hydroxylated α-cristobalite SiO2(101) with 4.9 single silanols per nm², reaction O-Sb(NMe2)2* + H2S → O-Sb(NMe2)(SH)* + HNMe2 (co-reactant's ligand exchange; following O-H* + Sb(NMe2)3 → O-Sb(NMe2)2* + HNMe2; the grafted Sb is bonded to one O of the surface), 1.63 nm² cell
functional: r2SCAN+rVV10
remark: not checked against measurements
adsorption energy of the reactant before it reacts (negative values mean binding): -0.45 eV
energy of the separated products relative to the separated reactants: -0.40 eV
product-complex energy relative to the separated reactants (products adsorbed, not yet desorbed): -0.88 eV
E_des (product): 0.47 eV